Computed values

Formula & System & Method & Remark & Result \\
\hline
GaN (wurtzite), Mg content 16.7% and Nb content 8.33% of cation sites & cell and ions relaxed to zero stress, single Ga36Mg8Nb4N48 SQS cell & r²SCAN+rVV10 & this method missed its lab check & ε∞ (E ⊥ c) 5.63; ε_zz^∞ (z ∥ c) 5.79 \\
rock salt ZnO with Li on 8.33% of the cation sites and In on 8.33% of the cation sites & stress-free, one quasi-random Zn40Li4In4O48 cell & HSE06 on r²SCAN+rVV10 geometries & the same calculation in r2SCAN+rVV10 missed its lab check & energy relative to the wurtzite phase 168.6 meV per formula unit \\